TASK gives the tetragonal NbSiSb (100) surface (#129) (3.6 Å thin film) an average DOS within approximately ±0.2 eV of the Fermi level of 0.925 states/eV per atom. HISS predicts that the orthorhombic Sr$_{2}$BaO$_{3}$ (100) surface (#71) (7.4 Å thin film) has a calculated energy band gap of 3.23 eV. LDA predicts that a slab model of the (100) surface of Ni$_{8}$Nb (approx. thickness: 11 Å, orientation: {110} (parent cubic basis)) has an average DOS within approximately ±0.2 eV of the Fermi level of 1.647 states/eV per atom. HSE06 gives a $\mathrm{V_{Se}}^{0}$ center (next to 3 Ga) in a sheet of Ga$_{3}$InSe$_{3}$S (supercell size: 48 atoms) a thickness d from the bottommost to the topmost atom of 5.231 Å, an average outward relaxation of the first-neighbor shell around the defect of -0.132 Å and a largest displacement of a host atom of 0.511 Å. HSE06 gives Sb substituting for Sn in Mg3CdSn2O8 (C2/m) (1 in 4) a calculated largest energy gap near the Fermi level of 2.296 eV and a calculated energy of the lowest unoccupied state relative to the highest occupied state of 0.000 eV. SCAN+rVV10 predicts that the tetragonal IrBa$_{2}$O$_{4}$ (100) surface (#139) (8.0 Å thin film) has a vacuum work function of 3.19 eV. PBEsol gives a $\mathrm{V_{Si}}^{0}$ center in clinohedrite (CaH$_{2}$ZnSiO$_{5}$) (supercell size: 40 atoms) a total spin magnetic moment of the cell of 2 μ_B and a largest local magnetic moment (spin contribution) of 0.669 μ_B. PBEsol predicts that a $\mathrm{Pd_{Ge}}^{0}$ center in monoclinic Pd$_{4}$Zr$_{3}$Ge$_{2}$Si$_{2}$ (#12) (33-atom cell, μ$_{i}$ = μ$_{i}$(pure element)) has an energy of formation of 1.27 eV. r2SCAN gives a $\mathrm{V_{Ba}}^{0}$ center in hexagonal PdBaP (#187) (24-atom cell, μ$_{i}$ = μ$_{i}$(pure element)) an energy of formation of 4.43 eV. PBEsol predicts that rhombohedral ordered Ba$_{2}$Si$_{0.5}$Ge$_{0.5}$ (#166) has a bulk modulus B of 23 GPa. PBEsol gives a $\mathrm{Na_{Si}}$ center in orthorhombic PtSi (1/16 substitution) an average DOS within approximately ±0.4 eV of the Fermi level of 0.226 states/eV per atom. mBEEF predicts that the tetragonal NbSe$_{4}$ (100) surface (#124) (11.8 Å thin film) (remark: doubtful: it includes the strain energy of another functional's geometry) has a surface energy σ of 0.11 J m⁻².